Computed values

CH₃O* on Ir(211) at an acac precoverage of 1.6 nm⁻², 1.82 nm² cell, acac: acetylacetonate; rev-vdW-DF2 (remark: this method missed its lab check on clean surfaces; the layer has a lower arrangement that the search missed; the search may have missed a lower arrangement of the layer); formation energy E_f with respect to gaseous CH₄, H₂O and H₂ 0.34 eV
NO adsorbed on Rh(111) precovered with 1.9 acac per nm², 1.57 nm² cell, acac: acetylacetonate; rev-vdW-DF2 (remark: this method missed its lab check on clean surfaces); binding energy to the surface (negative if bound) -2.75 eV
4H-SiC (112̄0), clean, surface Si atom (bonded to 3 C, and to C of the adsorbate; level with the adsorbate-free surface's top heavy atom) beside intact adsorbed pyridine, surface coverage 0.93 nm⁻²; HSE06 ΔSCF on r²SCAN+rVV10 geometries; Si 2p3/2 core ionization energy (relative to the vacuum level of the surface with no adsorbate, calibrated using one experimental peak) 105.16 eV; XPS chemical shift of Si 2p3/2 from the substrate component -0.40 eV
initially bare GaN(10-10), after replacing 2 N by 3 O at 4.1 places per nm², reaction 2 N(surface) + 3 H2O(g) → 3 O(surface) + 2 NH3(g), lateral cell area of 0.99 nm²; RPBE//r²SCAN+rVV10 (remark: not checked against measurements); avg. reaction energy, zero to current coverage -2.56 eV; mean ΔE_rxn from 3.0 nm⁻² up to this coverage -2.30 eV
Si vacancy near the Al₂O₃/4H-SiC(0001) interface, 5.9 Å into the 4H-SiC from interface 1, the Si face, (0001), of 4H-SiC against Al2O3, at a site bonded to 4 C, Fermi level at the VBM of 4H-SiC, against Si; HSE06 (remark: one site in one model; the defect moves or rebonds away from this site; not checked against measurements); defect formation energy E_f for q = +2 4.05 eV; defect formation energy E_f for q = +1 5.42 eV; defect formation energy E_f for q = 0 7.45 eV
gas-phase ion-pair formation e⁻ + SnH3(NEt2) → SnH3⁻ + NEt2⁺ (rearranged) + e⁻; CCSD(T)//ωB97X-D3(BJ) (remark: not checked against measurements); 0 K thermochemical limit for the reaction 5.85 eV
fivefold site of CrF₃(011̄2), reaction Cr* + 3 F* + Sn(acac)2(g) → Cr vacancy + CrF2(acac)(g) + SnF(acac)(g) at a top Cr atom (originally bonded to 5 F), lateral cell area of 1.27 nm²; r²SCAN+rVV10 (remark: this method missed its lab check on which materials etch; includes a rearrangement of the surface); ΔE_rxn per atom removed (overall reaction) 5.22 eV
hydroxylated (101) face of α-cristobalite SiO₂ with 4.9 OH nm⁻² present as single silanols, band of the O-H stretch of OH bonded to Sn (one mode per cell) at the reacting site after the step Sn-O-H* + HfCl4 → Sn-O-HfCl3* + HCl (earlier: SnCl4 binds at O-H and loses Cl as HCl, then H2O replaces the grafted group's Cl with OH, releasing HCl (three times)), lateral cell size 1.6 nm²; PBEsol (remark: such values missed their lab check in r2SCAN+rVV10; the product may have lower forms); harmonic vibrational frequency 3697 cm^-1
MoCl₃–Cl bond-breaking step MoCl₄* → MoCl₃* + Cl* on Si-terminated Mo₃Si(110) with 7.4 CH₃ nm⁻² preadsorbed, simulation cell of 1.35 nm² in the surface plane; harmonic transition-state theory on RPBE//rev-vdW-DF2 (remark: the layer has a lower arrangement that the search missed; the layer rearranges into a higher form than its reference, and a lower one may exist; may be too fast, as any rise to the separated fragments isn't counted); log10 of the unblocked reaction probability per gas-surface encounter at 300 °C (no blocking by the layer) -43.2
reaction CoCp(CO)2(g) + 1/2 CH3CH2OH(g) → Co(s) + CpH(g) + 1/2 CH3CHO(g) + 2 CO(g); RPBE//rev-vdW-DF2 (remark: this method missed its lab check, putting depositions too far uphill); electronic energy change of the reaction, ΔE 1.87 eV; ΔrG at 200 °C, pi = 1 bar for every gas 0.26 eV; ΔrG at 300 °C, pi = 1 bar for every gas -0.04 eV; ΔrG at 400 °C, pi = 1 bar for every gas -0.33 eV
single Nb atom on freestanding 1T-ZrS₂ monolayer with two S vacancies at nearest sites on opposite faces, as adsorbed, periodic sheet model with 46 atoms; HSE06+rVV10 on r²SCAN+rVV10 geometries; HOMO level, with the atom-side vacuum level as zero -5.30 eV; LUMO energy relative to the vacuum level on the atom's side -4.94 eV
HfO₂ (No. 29), Vac_O-Si_Hf pair, charge +1, at a 4-fold site of O, C1 symmetry, atom: the defect's Si, with 6 O as neighbours; r2SCAN; on-site force constant along the stiffest axis (all other atoms fixed) 27.3 eV/Å²; on-site force constant along the intermediate principal axis (all other atoms fixed) 20.4 eV/Å²; lowest eigenvalue of the single-atom Hessian (all other atoms frozen) 16.8 eV/Å²
monoclinic ZrO₂, Mn_Zr center, charge 0, spin 3/2, about C1 symmetry, nucleus: O with 1 Mn at 1.85 Å and 2 Zr at 2.10 Å, 1.85 Å from the atom with the most spin; r²SCAN on HSE06 geometries (remark: in a test radical the isotropic part was over 25% off the all-electron value); isotropic part of the ¹⁷O hyperfine tensor -0.61 MHz; ¹⁷O anisotropic hfi parameter (A∥ − a)/2 4.53 MHz
slab model of the monoclinic Hf₀.₅Zr₀.₅O₂ (1̄11) surface (P21/c, free-standing, 6 cation layers), Hf and Zr in alternate planes, 2×1 cell, bare, doped with 1 Si for Hf per 88 Å² cell, dopants in the middle layers; r²SCAN on r²SCAN+rVV10 geometries (remark: not checked against measurements); solution energy with α-cristobalite consumed and monoclinic HfO₂ released 2.240 eV per Si; absolute difference in vacuum-level step between the doped and undoped films 0.19 eV
transition state for the gas-phase protolysis reaction Ga(CH₃)(OH)₂ + H₂O → Ga(OH)₃ + CH₄, via the spin-singlet route; ωB97X-D3(BJ); r(H–C) for the bond being formed 1.42 Å; Mayer bond order between the bond-forming H and C atoms 0.45
AlAs (No. 216), biaxial tension, εxx = εyy, σzz = 0, z ⊥ (110); r2SCAN; elastic strain energy per atom under a biaxial strain of 0.8% 1.5 meV/atom; elastic strain energy per atom under a biaxial strain of 2% 9.2 meV/atom; elastic strain energy per atom under a biaxial strain of 4% 35.6 meV/atom; elastic strain energy per atom under a biaxial strain of 6% 77.5 meV/atom; elastic strain energy per atom under a biaxial strain of 8% 133.2 meV/atom; elastic strain energy per atom under a biaxial strain of 10% 200.2 meV/atom
(110) surface of tantalum carrying 3.3 F per nm² on the terrace, etch step *TaOF + *F → TaOF2(g) (the Ta is an adatom, and takes F from the terrace), lateral cell area of 1.23 nm²; r²SCAN+rVV10; Ta-F separation at the saddle point (bond formed in the reaction) 2.31 Å; tantalum-fluorine distance in the transition-state geometry, for the bond that breaks 3.53 Å; lower bound on the imaginary-mode wavenumber of the transition state 81 cm^-1
reaction OH* → H* + O* on Si-terminated IrSi(011) (axes b < a < c) precovered with 15.3 Si per nm², simulation cell of 1.57 nm² in the surface plane; optB88-vdW//rev-vdW-DF2 (remark: the same calculation in rev-vdW-DF2 missed its lab check on clean surfaces' barriers; the surface itself rearranges; the barrier may be too high, as the path starts above the reactants' lowest state; the layer is metastable); reverse barrier referenced to the products adsorbed separately 1.83 eV
chlorine interstitial (Cl_i) in amorphous Ga-Zn oxide with Ga:Zn = 2:1, Fermi energy at EC, chemical potential set by ½Cl₂; DD-PBE0 (remark: a learned potential made the glass; not checked against measurements); site-to-site variation (standard deviation) of ΔHf for the defect with charge -1 0.50 eV
PdSi (No. 62), freestanding 0.17 nm (010) film, 1 monolayer, 300 K, transport along [001]; PBEsol on rescaled r²SCAN geometries (remark: not checked against measurements; as cut, the layer is separate chains rather than a bonded sheet; partly reconstructed from the ideal cut); G_ball/W 2.23 G₀/nm; ballistic conductance per unit area 1.01 ×10¹⁵ S/m²; ballistic conductance per area normalized to the bulk value 2.17; relative conductivity σ/σ_bulk (constant-τ approximation, same τ for both) 1.13
amorphous InGaZnO₄ with 6.9 OH/nm², band of the Ga-O stretch of O bonded to Ga and Si (mixed with the Si-O stretch of O bonded to Ga and Si; 2 modes per cell) at the reacting site after the step O-H* + O-SiH3* → (O)2SiH2* + H2 (earlier: SiH3(NiPr2) binds at O-H and loses NiPr2 as HNiPr2), lateral cell size 1.2 nm²; r²SCAN+rVV10 (remark: such values missed their lab check in r2SCAN+rVV10; one small patch, and a learned potential made the glass; the product may have lower forms); intensity-weighted average harmonic wavenumber 553 cm^-1; ω_harm (D in place of H) 520 cm^-1
cubic AlSc (#221), bismuth on the aluminum site, element-rich limits at μi = μi(pure element) or where a vacancy formation energy reaches zero, other compounds neglected; r2SCAN (remark: not checked against measurements); defect formation energy of dissolved Bi, Sc-rich chemical potentials, bulk Bi reference 0.15 eV; defect formation energy of dissolved Bi, Al-rich chemical potentials, bulk Bi reference 1.13 eV
Si(100)-(2×1):H,NH₂ (one of each per dimer, NH₂ at the same end of every dimer in a row), band of the Si-N stretch of NH2 bonded to Si (2 modes per cell) at the reacting site after the step N-H* + HfCl4 → N-HfCl3* + HCl, lateral cell size 1.2 nm²; rev-vdW-DF2 (remark: the product may have lower forms); intensity-weighted average harmonic wavenumber 775 cm^-1
SiH₃CH₃_ad → CH₃_ad + SiH₃_ad on Cl-precovered CoSi₂(111) (Si-term., 9.9 Cl_ad/nm²), simulation cell of 1.12 nm² in the surface plane; RPBE//rev-vdW-DF2 (remark: the surface itself rearranges; the layer has a lower arrangement that the search missed; may include a further rebuilding of the surface; no saddle, and the path may rise further; the reactant is unbound in this method, so this means little); maximum energy along the proposed reaction path, relative to the adsorbed reactant 3.45 eV
first transition state in the aqueous oxidation of the Si-H bond of Si-H at a corner of a ten-atom cage cut from silicon and capped with H, as on a (111) face (a cluster model of silicon) by H2O2 with NH3, 3 further explicit waters, etchant at 1 mol/L, its parts already together, multistep oxidation; at this point: Si-O forms; B3LYP-D4/C-PCM; distance between the central Si and the leaving H 1.490 Å; magnitude of the imaginary wavenumber 83 cm^-1; bond-forming Si–O distance 2.352 Å; forming bond–leaving group bond angle 78 deg
N vacancy near the interface of SiO2 on Si3N4 (model 2), distance to interface 2 = 4.9 Å, in a-Si₃N₄, Si coordination number 3; HSE06 (remark: one site in one model; its rebonding leaves an atom further out short of a bond; this method missed its lab check; includes rebonding); ΔQ between the relaxed geometries of charge states +3 and +1 15.2 amu^½ Å
interstitially dissolved H in the subsurface region of Ti₅Si₃(0001) terminated by Si and Ti, weakest-bound H at 10.4 atoms/nm² (5/cell), most stable subsurface site at depth ≤ 2.15 Å, others still adsorbed; r²SCAN+rVV10 on rescaled rev-vdW-DF2 geometries (remark: the same calculation in rev-vdW-DF2 missed its lab check on pure metals; the slab may have a lower magnetic state); energy referenced to hydrogen adsorbed on the surface -0.46 eV
cristobalite-like GeSe₂ (No. 122), Bi_Se center, chemical potentials referenced to the elemental phases; r²SCAN+rVV10 with HSE06 band edges (remark: not converged with the cell's size; not checked against measurements); formation energy (EF = Eg/2) 1.25 eV; most stable charge state with the Fermi level at midgap 0.00 e
antipolar orthorhombic Pbca Hf₀.₅Zr₀.₅O₂ with a titanium cation fraction of 12.5%, in-plane lattice fixed to the polar phase's (001) plane at 0% biaxial strain, most stable orientation of this phase, one Hf₁₄Zr₁₄Ti₄O₆₄ special quasirandom structure; HSE06 on r²SCAN+rVV10 geometries (remark: not checked against measurements); energy relative to the polar orthorhombic Pca2_1 film 3.1 meV per formula unit
amorphous In-Zn oxide (In:Zn = 1:1), In atom (bonded to 5 O and 1 H; to 6 O without the defect; 1.96 Å from the defect) at an O vacancy holding one H (charge +1; as H on metal; the missing O was bonded to 3 In; nearest metals In at 1.9 Å, In at 2.3 Å, In at 2.6 Å, Zn at 3.3 Å and Zn at 3.3 Å); r2SCAN (remark: such values missed their lab check, which had only other elements; a learned potential made the glass; includes a lasting rearrangement of the glass); C_Q(¹¹⁵In) 88 MHz; asymmetry ηQ of the quadrupole coupling tensor 0.63
Ni₂Al₃ (No. 164), bromine trapped by the aluminum vacancy, most favorable of the nonequivalent Al sites, Br surrounded by 5 Ni and 3 Al atoms; r2SCAN; net Bader charge of bromine -0.62 e; volume of the Br atom's Bader basin 21.2 Å^3
amorphous In-Ga-Zn oxide (In:Ga:Zn = 10:1:1), O atom (neighbours Ga at 1.87 Å (which has 4 O), Ga at 1.88 Å (4 O), In at 2.07 Å (4 O)), defect-free, quenched sample 6, 1 eV broadening, energy scale calibrated to ZnO's measured peak; LAK with a full core hole on r²SCAN geometries (remark: not checked against measurements; a learned potential made the glass); absolute height of the 1st of 4 peaks in the oxygen K-edge absorption spectrum 0.95 Mb; O K-edge XANES peak height (absolute cross section, 2nd of 4 peaks) 1.00 Mb; σ_abs at the 3rd of 4 O K-edge peaks 0.85 Mb; oxygen K-edge X-ray absorption cross section at peak 4 of 4 0.36 Mb